Calculated properties

* Ba2Au3Zn4Ge [P-4m2], neutral V_{Zn} (site 2 of 3), 30-atom cell, from the pure elements: r²SCAN defect formation energy 0.6 eV
* ordered W0.25Mo0.75S0.5Te1.5 [Cm], neutral Mo_{Te} (site 2 of 6), 24-atom cell, from the pure elements: SCAN+rVV10 (remark: doubtful: it includes the strain energy of another functional's geometry) defect formation energy 4.2 eV
* double perovskite Sr2InSbO6, neutral In_{Sb}, 40-atom cell, from the pure elements: GGA-PBEsol defect formation energy 4.3 eV
* Pt12AgZn3 [P4/mmm], neutral Ag-on-Zn antisite (site 1 of 2), 32-atom cell, from the pure elements: GGA-PBEsol defect formation energy 1.5 eV
* IrPt2Ni3Al6 [P4mm], neutral V_{Pt} (next to 8 Al, 1 Ni and 5 Pt), 48-atom cell, from the pure elements: SevenNet-l3i5 (machine-learned potential) defect formation energy 1.3 eV
* MgPb3SnS5 [Cm], neutral Pb_{i}, 30-atom cell, from the pure elements: HSE defect formation energy 2.5 eV
* Zr4Au3In [P4/mmm], neutral Au_{i}, 32-atom cell, from the pure elements: r²SCAN defect formation energy 1.7 eV
* ordered Sn0.25Si0.25Ge0.5 [P-4m2], neutral Ge_{Si}, 32-atom cell, from the pure elements: HSE (remark: doubtful: it includes the strain energy of another functional's geometry) defect formation energy -0.1 eV
* AuSn3 [C2], neutral Sn-on-Au antisite, 32-atom cell, Sn-rich: HSE (remark: doubtful: it includes the strain energy of another functional's geometry) defect formation energy 1.0 eV
* ZrV3C4 [R-3m], neutral C vacancy (next to 3 V and 3 Zr), 32-atom cell, from the pure elements: r2SCAN+SOC defect formation energy 0.5 eV
* ordered HfTa0.5Nb0.5O4 [Cmm2], neutral V_{Hf} (site 2 of 2), 24-atom cell, from the pure elements: HSE (remark: doubtful: it includes the strain energy of another functional's geometry) defect formation energy 1.3 eV
* La2Ir2Ni [C2/m], neutral H_{i}, 30-atom cell, from the pure elements: GGA-PBEsol defect formation energy -0.3 eV
* Y4AuAsSe2 [P2/m], neutral V_{Y} (next to 2 As, 1 Au and 3 Se), 32-atom cell, from the pure elements: r²SCAN defect formation energy 2.9 eV
* HfNbZn2 [P4/mmm], neutral V_{Zn}, 32-atom cell, from the pure elements: HSE (remark: doubtful: it includes the strain energy of another functional's geometry) defect formation energy 2.5 eV
* ordered GaTe0.25Se0.375S0.375 [P1], neutral V_{Ga} (site 5 of 8), 32-atom cell, from the pure elements: r2SCAN+D3(BJ) defect formation energy 2.5 eV
* TaCr3S8 [R-3m], neutral V_{S} (next to 3 Cr), 24-atom cell, from the pure elements: GGA-PBEsol defect formation energy 1.4 eV